First-principles data

HSE06 predicts that RbPaF6 (Cmme) has a calculated band gap of 6.38 eV.
HSEsol predicts that orthorhombic As2Cs2Sn (Ibam, No. 72) has a calculated least direct gap of 1.96 eV, a density of 4.57 g/cm³ and an energy above competing phases of -54 meV/atom.
r²SCAN gives NiIrP (P4/nmm) a volume of 12.0 Å³/atom.
HSE06 gives rhombohedral AlMg2O6Ta (R3, No. 146) a magnetic moment of 0.00 μB/atom.
r²SCAN predicts that cubic CaGdMg6 (Fm-3m, No. 225) has a magnetic moment of 1.09 μB/atom.
PBEsol+DMFT at 600 K with a fixed double counting, paramagnetic predicts that MnPtSi (Pnma) (double counting: fixed, kelvin: 600) has a paramagnet's gap by DMFT of 0.0 eV, a paramagnet's largest lasting local moment along one axis by DMFT of 3.3 μB and a largest instantaneous local moment along one axis by DMFT of 3.51 μB.
r2SCAN+U+rVV10 predicts that monoclinic Cl5Mn4N (C2/m, No. 12) has a formation energy of -1.28 eV/atom.
r2SCAN+rVV10 predicts that monoclinic AlH4LiO4 (P21, No. 4) has a volume of 6.9 Å³/atom.
r²SCAN predicts that tetragonal CeRbSe4 (P4/nbm, No. 125) has a density of 5.00 g/cm³, an energy above competing phases of 29 meV/atom and a cohesive energy of 3.84 eV/atom.
r²SCAN predicts that Sr2TeS (R-3m) has a volume of 32.4 Å³/atom.
r2SCAN+rVV10 gives monoclinic C2Cl2MgO4 (C2, No. 5) a density of 1.68 g/cm³, an energy above competing phases of 97 meV/atom and a cohesive energy of 5.04 eV/atom.
PBEsol+DMFT at 600 K, paramagnetic predicts that monoclinic CsMoP2S7 (C2, No. 5) (double counting: following, kelvin: 600) has a gap of the paramagnet by DMFT of 1.1 eV, a paramagnet's largest lasting local moment along one axis by DMFT of 2.7 μB and a largest instantaneous local moment along one axis by DMFT of 2.95 μB.
DD-RSH-CAM with spin-orbit coupling predicts that orthorhombic In2P4Sr3 (Pnnm, No. 58) has a calculated band gap of 1.42 eV.
HSE06 gives monoclinic As7CsK2 (Cc, No. 9) a calculated least direct gap of 2.31 eV.
rev-vdW-DF2 predicts that rhombohedral Cd2Te3Zn (R3m, No. 160) has a calculated band gap of 0.52 eV.
r²SCAN gives double perovskite AlH6K2Na a volume of 13.0 Å³/atom.
r2SCAN+rVV10 predicts that trigonal LiS6ScZr2 (P-31m, No. 162) has a volume of 21.4 Å³/atom.
r²SCAN gives tetragonal AlTaZn (P4122, No. 91) a volume of 14.9 Å³/atom.
HSEsol gives rhombohedral AgBiSe3Sn (R3m, No. 160) a volume of 26.7 Å³/atom.
r²SCAN predicts that hexagonal BRuTa (P-62m, No. 189) has a volume of 12.2 Å³/atom.
GGA-PBE gives rhombohedral LaLuO3 (R-3c, No. 167) a magnetic moment of 0.00 μB/atom.
GGA-PBE predicts that monoclinic BHfLuO5 (C2/c, No. 15) has a formation energy of -3.04 eV/atom.
GGA-PBE gives tetragonal BaMg2Si2 (I4/mmm, No. 139) a formation energy of -0.35 eV/atom.
r2SCAN+U gives monoclinic Cr3O10V2 (P21, No. 4) a magnetic moment of 0.53 μB/atom.